DFT results

formula & symmetry & case & theory & Seebeck coefficient at 900 K (doping 1e+18 per cm³) [μV/K] & Seebeck coefficient at 900 K (doping 1e+19 per cm³) [μV/K] & Seebeck coefficient at 900 K (doping 1e+20 per cm³) [μV/K] \\
\hline
MgO & P6$_{3}$/mmc, hexagonal & n-type carriers & HSE06 + spin-orbit coupling & -524 & -328 & -144 \\